Calculations on BaS3Sn2 [P21/m, #11] with r2SCAN+rVV10 (remark: without LO-TO splitting) yield a highest-frequency Γ mode without LO–TO splitting of 319 cm⁻¹.